AgMn(IO$_{3}$)$_{4}$ (P-1, #2) by r2SCAN+rVV10 => sizes of spin moments (with spin-orbit coupling, Mn) 3.25 μB
RaGdCl$_{5}$ (C2/c, #15) by r2SCAN+rVV10 => sizes of spin moments (with spin-orbit coupling, Gd) 6.93 μB, net spin moment (with spin-orbit coupling) 6.97 μB per formula unit
Sr3FeSb2O9 (C2/m) by r2SCAN+U => sizes of spin moments (with spin-orbit coupling, Fe) 3.38 μB
K$_{3}$Ba$_{2}$PuO$_{6}$ (C2/m, #12) by r²SCAN => sizes of spin moments (with spin-orbit coupling, Pu) 2.59 μB
NpAm2N4 (Pbam) by r²SCAN => sizes of spin moments (with spin-orbit coupling, Np) 0.01 μB, sizes of spin moments (with spin-orbit coupling, Am) 5.22 μB
InUBr$_{5}$ (C2/c, #15) by r2SCAN+U => sizes of spin moments (with spin-orbit coupling, U) 1.82 μB
PbMnPa2O8 (Cmmm) by r²SCAN => sizes of spin moments (with spin-orbit coupling, Mn) 3.25 μB
Rb$_{2}$NiOsO$_{6}$ (P-3m1, #164) by r2SCAN+U => sizes of spin moments (with spin-orbit coupling, Ni) 1.57 μB
ScCrTe$_{4}$ (Imma, #74) by r2SCAN+rVV10 => sizes of spin moments (with spin-orbit coupling, Cr) 3.05 μB
Ra$_{2}$YCu$_{2}$CoO$_{7}$ (Pmmm, #47) by r2SCAN+U => sizes of spin moments (with spin-orbit coupling, Cu) 0.49 μB, sizes of spin moments (with spin-orbit coupling, Co) 1.69 μB
Tl3ScPu2Se6 (C2/m) by r2SCAN+rVV10 => sizes of spin moments (with spin-orbit coupling, Pu) 4.63 μB
MnU$_{2}$O$_{2}$Se$_{3}$ (I4/mmm, #139) by r²SCAN => sizes of spin moments (with spin-orbit coupling, Mn) 4.24 μB, sizes of spin moments (with spin-orbit coupling, U) 1.74 μB, net spin moment (with spin-orbit coupling) 8.73 μB per formula unit
MnZrTe$_{4}$ (P2/m, #10) by r2SCAN+rVV10 => sizes of spin moments (with spin-orbit coupling, Mn) 3.76 μB, net spin moment (with spin-orbit coupling) 3.30 μB per formula unit
La2NiIr4As3 (P-4m2) by r²SCAN => sizes of spin moments (with spin-orbit coupling, Ni) 0.53 μB
InCm$_{2}$SbO$_{7}$ (Imma, #74) by r²SCAN => sizes of spin moments (with spin-orbit coupling, Cm) 6.17 μB
YCmS$_{3}$ (Cmcm, #63) by r²SCAN => sizes of spin moments (with spin-orbit coupling, Cm) 6.52 μB
VTe$_{2}$ (R-3m, #166) by r2SCAN+rVV10 => sizes of spin moments (with spin-orbit coupling, V) 1.24 μB
Ce$_{3}$NiPt$_{2}$InSn$_{2}$ (Amm2, #38) by r²SCAN => sizes of spin moments (with spin-orbit coupling, Ce) 0.88 μB
KNiAu$_{3}$(CN)$_{6}$ (P312, #149) by r²SCAN => sizes of spin moments (with spin-orbit coupling, Ni) 1.68 μB, net spin moment (with spin-orbit coupling) 2.00 μB per formula unit
Cs$_{3}$Ca$_{2}$PuO$_{6}$ (C2/m, #12) by r2SCAN+U => sizes of spin moments (with spin-orbit coupling, Pu) 2.65 μB
Cs$_{2}$NbI$_{2}$Cl$_{4}$ (I4/mmm, #139) by r2SCAN+rVV10 => sizes of spin moments (with spin-orbit coupling, Nb) 0.63 μB, net spin moment (with spin-orbit coupling) 1.00 μB per formula unit
NaCuUS$_{4}$ (P2$_{1}$/m, #11) by r²SCAN => sizes of spin moments (with spin-orbit coupling, U) 1.34 μB
V$_{2}$CrIr$_{9}$ (P4/mmm, #123) by r²SCAN => sizes of spin moments (with spin-orbit coupling, V) 0.24 μB, sizes of spin moments (with spin-orbit coupling, Cr) 2.43 μB, net spin moment (with spin-orbit coupling) 1.78 μB per formula unit
NpIBrF (R3m, #160) by r2SCAN+rVV10 => sizes of spin moments (with spin-orbit coupling, Np) 3.38 μB, net spin moment (with spin-orbit coupling) 3.88 μB per formula unit